First-principles data

Q: What does PET-OMat-S (machine-learned potential) give for monoclinic RuPSe (P21/c)?
A: The enthalpy of formation is -0.45 eV/atom.

Q: What does DFT (r2SCAN) give for tetragonal SnHg2MgTe4 (I-4)?
A: The enthalpy of formation is -0.32 eV/atom.